Calculated properties

Task: estimate the DFT-r2SCAN result for LiMgInMo₃O₁₂ (P1̄, triclinic).
Answer: ∂Eg/∂p 24.1 meV/GPa, computed change in band gap per unit volumetric strain -1.55 eV, computed slope of the minimum direct gap vs. ln(V/V0) -1.57 eV and inverse volume compressibility 64.3 GPa

Q: What does DFT-r2SCAN give for BiGa₃(BO₃)₄ (R32, rhombohedral)?
A: The ∂Eg/∂p is 29.5 meV/GPa, the computed change in band gap per unit volumetric strain is -5.37 eV, the computed slope of the minimum direct gap vs. ln(V/V0) is -4.63 eV and the inverse volume compressibility is 182 GPa.

Task: estimate the r2SCAN+rVV10 result for Cs₃PaSe₈ (I4̄2m, tetragonal).
Answer: ∂Eg/∂p -1.8 meV/GPa, computed change in band gap per unit volumetric strain 0.03 eV, computed slope of the minimum direct gap vs. ln(V/V0) -0.09 eV and inverse volume compressibility 18.6 GPa

Task: estimate the r2SCAN+rVV10 result for LaInGeSe₄ (P2₁, monoclinic).
Answer: ∂Eg/∂p -131 meV/GPa, computed change in band gap per unit volumetric strain 3.20 eV, computed slope of the minimum direct gap vs. ln(V/V0) 1.82 eV and inverse volume compressibility 24.4 GPa